Q: What does DFT (r2SCAN) give for NaNpN2 (C2/m)?
A: The electron DOS effective mass is 15 mₑ, the N_C (300 K) is 1.5e+21 cm^-3, the ΔE to next CB (same spin) is 0.24 eV, the hole effective mass is 18 mₑ, the hole DOS mass m_dh is 18 mₑ and the effective density of states for holes at T = 300 K is 1.9e+21 cm^-3.

Task: estimate the DFT (r2SCAN) result for Sm2EuBeO5 (P2_1/c).
Answer: C11 315 GPa, C12 121 GPa, C13 110 GPa, C22 237 GPa, C23 76.3 GPa and C33 245 GPa

Task: estimate the r2SCAN+U result for Ba2NdMoO6 (C2/m).
Answer: Mo quadrupolar coupling constant C_Q (absolute value) 3.49 MHz and highest Mo NQR frequency 1.04 MHz

Q: What does DFT (r2SCAN) give for Ag6Ga2Al3 (R-3m)?
A: The ρλ along the worst axis is 16.2 ×10⁻¹⁶ Ω m².

Q: What does DFT (r2SCAN) give for ZrAu5 (C2/m)?
A: The principal component of the electric field gradient at the zirconium site is 3.90 ×10²¹ V/m², the EFG asymmetry (Zr) is 0.57, the Zr quadrupolar coupling constant C_Q (absolute value) is 16.6 MHz and the highest Zr NQR frequency is 4.72 MHz.

Q: What does r2SCAN+rVV10 give for C16H16O4S (P-1)?
A: The average Bader charge of C is 0.24 e, the average Bader charge of H is 0.05 e, the average Bader charge of O is -1.19 e and the average Bader charge of S is 0.12 e.

Q: What does DFT (r2SCAN) give for Ca2EuTaO6 (Pc)?
A: The principal component of the electric field gradient at the tantalum site is -7.43 ×10²¹ V/m², the EFG asymmetry (Ta) is 0.95, the Ta quadrupolar coupling constant C_Q (absolute value) is 569 MHz and the highest Ta NQR frequency is 110 MHz.

Task: estimate the r2SCAN+U result for MnTiO3 (C2/m).
Answer: C44 35.2 GPa, C55 62.1 GPa, C66 54.6 GPa, C15 -16.4 GPa, C25 3.0 GPa and C35 40.0 GPa